Calculated properties

defect chalcopyrite ZnGa2S4 [I-4], (110) surface, ending in half a plane of GaS2 over ZnGaS2
functional: r²SCAN
surface formation energy: 0.74 J m-2